Calculated properties

Task: estimate the DFT (r2SCAN) result for a N interstitial in NiSi2 [No. 225] (most stable position, N coordination: 2 Si + 1 Ni, N source: N2(g)) (remark: not checked against measurements).
Answer: solution energy (without zero-point energy) 1.54 eV and solution energy (with zero-point energy) 1.57 eV

Q: What does harmonic transition-state theory on rev-vdW-DF2 give for N(CH3)2 elimination from Mo((CH3)3CN)2(N(CH3)2)2* to Mo((CH3)3CN)2(N(CH3)2)* + N(CH3)2* on Mo(321) with a NH precoverage of 9.0 per nm² (periodic surface cell of 1.67 square nanometres) (remark: this method missed its lab check on clean surfaces' barriers; the layer rearranges into a higher form than its reference, and a lower one may exist; the search may have missed a lower arrangement of the layer; any barrier to entering the layer is left out; may be too fast, as any rise to the separated fragments isn't counted)?
A: The log10 of the reaction probability per collision from the gas (300 °C, if the layer doesn't block it) is 0.0.

Task: estimate the rev-vdW-DF2 result for an ordered monolayer of the alcohol C10H5F17O (R-OH → RO* + H*, R = 1H,1H,2H,2H-perfluorodecyl, H* on a surface anion) on bare tetragonal SrTiO3(001), SrO-ended (coverage 2.2 molecules nm⁻², 2 per surface cell) (remark: this kind of calculation missed its lab check).
Answer: monolayer thickness (from the uncoated surface's top atom to the molecules', not counting H) 10.1 Å

Task: estimate the r²SCAN on HSE06 geometries result for In substituting for Sn in cassiterite (SnO2) (charge 0, spin 1/2, about Cs symmetry, nucleus: Sn with 6 O at 2.06 to 2.08 Å, 3.69 Å from the atom with the most spin) (remark: the isotropic part lacks core polarization).
Answer: isotropic ¹¹⁹Sn hyperfine coupling a 22.9 MHz and axial ¹¹⁹Sn hyperfine coupling b (A∥ = a + 2b) -0.38 MHz

Task: estimate the RPBE//rev-vdW-DF2 result for the reaction N2O* → NO* + N* on Rh(111) precovered with 3.0 PF3 per nm² (1.01 nm² cell) (remark: not checked against measurements).
Answer: reaction energy (each species adsorbed separately) -1.33 eV

Task: estimate the rev-vdW-DF2 result for the reaction Pt(acac)2(g) + 3/2 SiH(CH3)3(g) → Pt(s) + 3/2 SiH3OC(CH3)(CHC(CH3)(O))(g) + 1/2 CH3C(CH2)OH(g) + 5/2 C2H4(g) + 1/2 HCHO(g) (acac: acetylacetonate) (remark: this method missed its lab check, putting depositions too far uphill).
Answer: electronic reaction energy 3.17 eV, reaction free energy with each gas at 1 bar (200 °C) 0.97 eV, reaction free energy with each gas at 1 bar (300 °C) 0.57 eV and reaction free energy with each gas at 1 bar (400 °C) 0.19 eV

Task: estimate the DFT (PBEsol) result for SrZrO3 (perovskite) with 2 K_Sr and 1 O-site vacancy per 8 f.u. (lowest-energy ordering sampled, stress-free Pm structure, pseudocubic axes labeled so that a ≤ b ≤ c) (remark: the same calculation in r2SCAN+rVV10 missed its lab check; the cell is polar, so this may be a frozen ferroelectric's response).
Answer: soft-mode frequency along a 61 cm-1, soft-mode frequency along b 82 cm-1, soft-mode frequency along c 200 cm-1, soft-mode share of the ionic permittivity along a 0.14, soft-mode share of the ionic permittivity along b 0.15 and soft-mode share of the ionic permittivity along c 0.11

Task: estimate the r²SCAN+rVV10//rev-vdW-DF2 result for the elementary step Al(N(CH3)2)3Cl* → Al(N(CH3)2)2Cl* + N(CH3)2* over the Al-terminated (10-11) surface of Ni2Al3 (remark: this method puts whole depositions too far uphill).
Answer: reaction energy (each species adsorbed separately) -0.93 eV

Task: estimate the DFT (r2SCAN) result for H interstitial in an amorphous In-Y mixed oxide (In:Y = 5:1 by moles of metal) (average over sites) (remark: a learned potential made the glass; not checked against measurements; leaves out levels buried in the valence band, so may be too shallow; some of its traps are shallow in r2SCAN, and may ionise in a larger cell).
Answer: filled Kohn-Sham defect level relative to the conduction band minimum (charge -1, as a hydroxyl beside two trapped electrons) -0.27 eV

Task: estimate the LAK on r²SCAN geometries result for an O atom (bonded to 2 In and 1 Ga at 1.86 to 2.12 Å) in amorphous In-Ga-Zn oxide (In:Ga:Zn = 4:1:1) (defect-free, quenched sample 7) (remark: such values missed their lab check; a learned potential made the glass).
Answer: quadrupole coupling C_Q of ¹⁷O 3.77 MHz

Task: estimate the DFT (r2SCAN) result for an O atom (bonded to 1 In, 1 Ga and 1 Zn; 3.23 Å from the defect) at interstitial H (charge -1; as H on metal; nearest metals Ga at 1.6 Å, Ga at 1.6 Å, Ga at 2.5 Å, Ga at 3.1 Å and Ga at 3.3 Å) in a-In–Ga–Zn–O with cation ratio In:Ga:Zn = 1:4:1 (remark: not checked against measurements; a learned potential made the glass; usually not the lowest form at this charge; includes a lasting rearrangement of the glass; without the cell's charged background, about 0.2 eV higher per unit of positive charge; with the core hole its sign may differ).
Answer: initial-state O 1s binding-energy shift (relative to its element's mean in the defect-free film) -0.02 eV and initial-state O 1s binding-energy shift (relative to the same atom without the defect) -0.06 eV

Task: estimate the hybrid DFT (HSE06) result for an O vacancy near the interface of Hf0.5Zr0.5O2/SiO2 on the Si(001) substrate (0.1 Å into the amorphous Hf0.5Zr0.5O2 from interface 2, the first interface of SiO2 with Hf0.5Zr0.5O2, at a site bonded to 1 Si + 2 Zr) (remark: one site in one model).
Answer: net spin moment (charge state -1) 1 μB, shortest distance across the vacancy, Si-Zr (charge state -1) 2.76 Å and largest Hirshfeld spin of one atom, on Zr (charge state -1) 0.27 μB

Task: estimate the r²SCAN on HSE06 geometries result for the complex formed by Ti substituting for Mg and N substituting for O in MgO [No. 225] (charge 0, spin 1/2, about C4v symmetry, nucleus: Ti with 1 N at 1.89 Å and 5 O at 2.13 to 2.20 Å, part of the defect and with the most spin) (remark: not checked against measurements).
Answer: quadrupole coupling eQVzz/h of ⁴⁷Ti 1.81 MHz

Task: estimate the hybrid DFT (HSE06) result for Li on Bi's site in rhombohedral Bi2Se3 [R-3m] (with the pure elements as reservoirs) (remark: not checked against measurements).
Answer: formation energy with Fermi level in mid gap -0.75 eV, most stable charge with Fermi level in mid gap -2 e, formation energy with Fermi level at valence band top (charge +2) -0.23 eV and formation energy with Fermi level at valence band top (charge -2) 0.09 eV

Task: estimate the HSE06 on r²SCAN geometries result for an O atom (neighbours Ga at 1.91 Å (which has 3 O), In at 2.10 Å (5 O), In at 2.20 Å (5 O); 3.1 Å from the defect) at an O vacancy with one H 2.0 Å away (charge -1; as H on metal; the missing O was bonded to 1 In, 1 Ga and 1 Zn; the metals nearest to the vacant site are Zn at 1.6 Å, Ga at 1.7 Å, In at 2.3 Å, Zn at 3.4 Å and In at 3.4 Å) in a-In–Ga–Zn–O with cation ratio In:Ga:Zn = 5:1:6 (remark: such values missed their lab check; a learned potential made the glass; it may ionize in a larger cell; metals trap two of the electrons, and in HSE06 such forms are almost never as stable as charge +1).
Answer: quadrupole coupling C_Q of ¹⁷O -4.07 MHz and field-gradient asymmetry η 0.84

Task: estimate the binary-encounter-Bethe (BEB) theory on G0W0 levels//ωB97X-D3(BJ) result for gaseous VF (name: vanadium monofluoride) (remark: not checked against measurements).
Answer: peak total electron-impact ionization cross section 5.93 Å² and electron energy at the peak of the ionization cross section 88 eV

Task: estimate the r²SCAN+rVV10 result for rock salt Al0.75Sc0.25N with Si on 2.08% of the cation sites and C on 2.08% of the anion sites (stress-free, one quasi-random Al35Sc12SiCN47 cell).
Answer: effective coordination number of Al 5.9, mean bond length of Al 2.055 Å, effective coordination number of Sc 5.9, mean bond length of Sc 2.155 Å, effective coordination number of Si 5.0 and mean bond length of Si 1.948 Å

Q: What does DD-r²SCAN give for C on As's site next to a vacancy of Ga in zinc-blende GaAs [F-43m] (net spin 2 μB at charge -2 and 1 μB at charge -3) (remark: the pair isn't bound at some charges)?
A: The mass-weighted displacement ΔQ between the charge states (-2/-3) is 2.95 amu^½ Å and the largest displacement of an atom between the charge states (-2/-3) is 0.19 Å.

Task: estimate the hybrid DFT (HSE06) result for interstitial O near the interface of amorphous Al2O3 on amorphous SiO2 (0.9 Å into the amorphous Al2O3 from interface 2, bonded to 4 Al at charge +2, bonded to 4 Al at charge -2) (remark: one site in one model; shallow levels aren't counted; a charge that is stable in HSE06 wasn't tried in r2SCAN; the defect moves or rebonds away from this site).
Answer: stable charge with the Fermi level at the VBM of amorphous Al2O3 2 e and stable charge with the Fermi level at the CBM of amorphous Al2O3 -2 e

Q: What does r²SCAN with half a core hole give for the O atom (of those within 4 Å) whose 1s level changes most at an O vacancy (charge +2) in amorphous In-Ga-O with In:Ga = 3:1 (remark: such values missed their lab check; a learned potential made the glass; some sites aren't minima in HSE06; some sites include a lasting rearrangement of the glass)?
A: The shift of the onset of the O K-edge absorption (relative to the same atom without the defect, mean over 35 sites) is -0.17 eV, the shift of the onset of the O K-edge absorption (relative to the same atom without the defect, lowest of 35 sites) is -0.84 eV, the shift of the onset of the O K-edge absorption (relative to the same atom without the defect, highest of 35 sites) is 0.53 eV, the scatter (1σ) of the shift of the onset of the O K-edge absorption (over 35 sites) is 0.31 eV, the shift of the onset of the O K-edge absorption (relative to the same atom without the defect, mean over the 7 sites where it's bonded to 2 In and 1 Ga) is -0.27 eV and the shift of the onset of the O K-edge absorption (relative to the same atom without the defect, mean over the 6 sites where it's bonded to 2 In and 2 Ga) is -0.05 eV.

Q: What does r²SCAN ΔSCF on r²SCAN+rVV10 geometries give for an F atom (in F4W; bonded to W) of reacted WF6 (split into F4W (on Ta) and 2 × F (on Ta)) on bare Ta(110) (coverage 0.81 per nm²) (remark: not checked against measurements; other products may be lower)?
A: The core-level F 1s binding-energy shift (relative to F bonded to W in gaseous WF6, after adding the adsorbate-free surface's work function) is -4.14 eV, the initial-state part of the F 1s shift (relative to F bonded to W in gaseous WF6, after adding the adsorbate-free surface's work function) is -1.30 eV and the final-state (screening) part of the F 1s shift (relative to F bonded to W in gaseous WF6, after adding the adsorbate-free surface's work function) is -2.84 eV.

Q: What does RPBE//rev-vdW-DF2 give for SiH3CH3* → SiH2CH3* + H* on Co-precovered, Si-terminated CoSi2(111) (5.4 Co/nm²) (periodic surface cell of 1.12 square nanometres) (remark: an adsorbed state may be short-lived; it may split as it lands; the saddle has no imaginary mode on a rigid slab)?
A: The activation barrier from the adsorbed reactant is 0.02 eV.

Q: What does PBE0-D3(BJ)/SMD//B3LYP-D4 give for the aqueous cleavage of the Si-N bond of Si(CH3)2(NH2)-NHSiH3 (a cluster model of SiCN) by H3PO4 with H3O⁺ (3 further explicit waters, etchant at 1 mol/L, its parts already together, an alternative to the lowest path found, associative path) (remark: this method missed its lab check; rough, as a constrained structure stands in for a saddle; ωB97M-V's Si-N barriers are far below those from measured etch rates)?
A: The Gibbs energy barrier at 25 °C (largest rise from the reactants or any minimum reached first) is 37.9 kJ/mol.

Task: estimate the r²SCAN+rVV10//rev-vdW-DF2 result for Hf(N(CH3)2)Cp* → Hf(N(CH3)2)* + Cp* on Hf/N-terminated HfN(100) (* = adsorbed) (remark: this method puts whole depositions too far uphill).
Answer: reaction energy (each species adsorbed separately) 1.30 eV